Computed values

## (11-20)-oriented 180° domain wall in Al0.958La0.042N with the wurtzite structure, armchair inversion domain boundary, single random configuration of 240 sites
LDA on r2SCAN+rVV10 geometries results
remark: not checked against measurements
γDW: 277 mJ/m²
mean barrier for sideways motion of the flat domain wall by one step: 275 mJ/m²

## GaN(0001), with OH on three in four of the top Ga atoms and H2O on the rest, after replacing 5.7 OH per nm² by Cl, removal of one surface atom as GaCl3(g), 1.05 nm² cell
RPBE//r2SCAN+rVV10 results
remark: not checked against measurements; a rebuilt layer, which a real surface needn't reach; an upper bound; the polar slab has an unscreened field; the starting surface has a lower form
removal energy of the most easily removed site found, with surface species providing any ligands: 2.53 eV